Calculated properties

Within PBEsol, LaCu2In (Fm-3m) is found to have an E_form of -0.3 eV atom⁻¹.

Within r2SCAN, TiGaSb (P4/nmm) is found to have a density ρ of 6.88 g cm⁻³, an energy relative to the most stable decomposition products of 128 meV per atom, a cohesive energy (E_coh) of 3.70 eV atom⁻¹ and a D(EF) of 0.82 per eV per atom.